Task: estimate the DFT-r2SCAN result for Ba₂InVO₆ (Fm-3m, No. 225) (remark: doubtful).
Answer: hole mass (harmonic mean over directions) 1.393 m_e

Task: estimate the r²SCAN+D3(BJ) result for cubic Li₂S.
Answer: hole mass (harmonic mean over directions) 0.736 m_e